At the r2SCAN level, P₃SbSn₂Zn₂ (C2) shows a hole eff. mass (directional harmonic avg.) of 0.134 m₀.